* 6H-barium ruthenate in P63/mmc, #194, Y on the Ba site (Y_Ba) (site 1 of 2), 1 of 6 replaced: DFT-r2SCAN (remark: doubtful: the result may have an error that comes from the set-up or the analysis) mean dopant-site bond length (CN = 12) 2.758 Å
* Ti4NbCN4 in R3m, neutral N vacancy (site 2 of 4), 40-atom cell, from the pure elements: SOGGA11 (remark: doubtful: it includes the strain energy of another functional's geometry) E_form 2.45 eV
* famatinite (Cu3SbS4), Ag on the Sb site (Ag_Sb), 1 of 4 replaced: r2SCAN-L N(E) within ~0.4 eV of EF 0.467 states/eV per atom
* Ti2HfScSb2 in I4mm, #107, (1 0 0) face, d_slab = 9.9 Å: DFT-HSE06 theoretical band gap 0.00 eV
* Pd5Pt2Fe2 in C2/m, #12: DFT-r2SCAN N(E) within ~0.2 eV of EF 0.670 states/eV per atom, spin polarisation near the Fermi level -37.82 %, maximum spin magnetic moment on a single atom 3.407 μB
* Pd2YSb, (11-20)-oriented film, ca. 11 Å thick, in the ordered crystal's own setting, outermost Pd sites occupied by Ni: SG4 work function Φ 3.79 eV
* TiRbSe2, (001)-oriented film, ca. 8 Å thick, in the ordered crystal's own setting, outermost Se sites occupied by S: DFT-PBEsol ionization energy 3.77 eV
* ZnAu3Y4 in P4/mmm, #123, (1 1 0) face, d_slab = 7.5 Å: DFT-HSE06 work function Φ 3.37 eV